DFT results

Si(111), with one H on each top Si atom, etch step (*Si)3SiF + F(g) → (*Si)2SiF2 + *Si• (F• breaking the Si-Si back bond), 1.15 nm² cell; r2SCAN+rVV10 (remark: not checked against measurements); reaction energy with the separated reactants as the zero of energy -3.54 eV
a-SiO2 (4.1 Si-CH3/nm²), etch step (*O)2Si(CH3)2 + HF(g) + H2O(g) → (*O)SiF(CH3)2 + *OH + H2O(g) (HF breaking the Si-O back bond, with H2O as the proton's relay), at the Si that starts bonded to O at 1.64, O at 1.65, C at 1.84 and C at 1.85 Å, whose 1.65 Å bond breaks, 1.45 nm² cell; rev-vdW-DF2//r2SCAN+rVV10 (remark: not checked against measurements; one patch of a glass that a learned potential made; one site of one small amorphous model); E(separated products) − E(separated reactants) at the best site found -1.27 eV
loss of one H atom from adsorbed CH2CHC to the Ru(0001) surface, leaving CHCHC* and H*; r2SCAN+rVV10//rev-vdW-DF2 (remark: not checked against measurements); ΔE_r (each adsorbed species calculated separately) -0.26 eV
RuH* → Ru* + H* on Al-terminated RuAl(100); rev-vdW-DF2 (remark: this method puts whole depositions too far uphill); ΔE_r (each adsorbed species calculated separately) 0.24 eV
Ir(CH2CHCH2)(CO)(ads) → Ir(CH2CHCH2)(ads) + CO(ads) on Ir(111); RPBE//rev-vdW-DF2 (remark: this method puts whole depositions too far uphill); ΔE_r (each adsorbed species calculated separately) -0.32 eV
MoO(OH)* + H* → MoO* + H2O* step on the (110) surface of Mo; optB88-vdW//rev-vdW-DF2 (remark: this method puts whole depositions too far uphill); ΔE_r (each adsorbed species calculated separately) 1.62 eV
reaction Co(CH2CHCH2)* → Co* + CH2CHCH2* on Co/Si-terminated CoSi(100) precovered with 15.4 Si per nm², 1.17 nm² cell; r2SCAN+rVV10//rev-vdW-DF2 (remark: this method puts whole depositions too far uphill; the surface itself rearranges; the layer rearranges into a higher form than its reference, and a lower one may exist; the slab's lower magnetic state isn't used); ΔE_r (each adsorbed species calculated separately) -1.40 eV
SrTiO3 in non-crystalline form, reaction Sr-O + H2O → Sr-OH + H-O of one molecule with one Sr-O bond, at one 2.59 Å bond picked as typical, with the attacked Sr bonded to 7 O, and the leaving O to 1 Ti and 3 Sr at angles of 89°, 97° and 110° to the bond; r2SCAN on r2SCAN+rVV10 geometries (remark: the same calculation in r2SCAN+rVV10 missed its lab check on reaction energies; a learned potential made the glass; other bonds change too; the search is unsure in glasses with a metal; the attacked bond doesn't fully break); reaction energy relative to the gas-phase molecule and the pristine glass (negative = exothermic) 0.27 eV
clean Si(001)-2×1, strained by +1.5% in its plane, reaction C (adatom) + Si (top layer) → C (top layer) + Si (adatom) (an adatom's exchange into the top layer), 2.44 nm² cell; rev-vdW-DF2//r2SCAN+rVV10 (remark: not checked against measurements; a bare dimer is flat rather than buckled in some state; on this stretched face a flat dimer may be lower); reaction energy (ΔE_rxn) -0.49 eV
reaction Mo((CH3)3CN)2(N(CH3)2)* → Mo((CH3)3CN)(N(CH3)2)* + (CH3)3CN* on Si-terminated hexagonal MoSi2(10-11); r2SCAN+rVV10//rev-vdW-DF2 (remark: this method puts whole depositions too far uphill); ΔE_r (each adsorbed species calculated separately) -0.51 eV
uncovered amorphous InGaZnO4 surface, etch step (*F)2(*O)2(*OH)Zn → the surface without it + ZnF2(g) (ZnF2 leaving; once the site has reacted with 2 HF), 1.16 nm² cell; rev-vdW-DF2//r2SCAN+rVV10 (remark: not checked against measurements; one patch of a glass that a learned potential made; other bonds change too); ΔE_rxn (to separated products) 2.36 eV
the reaction Al(CH3)F* → Al(CH3)* + F* on Rh(111); RPBE//rev-vdW-DF2 (remark: this method puts whole depositions too far uphill); ΔE_r (each adsorbed species calculated separately) 1.27 eV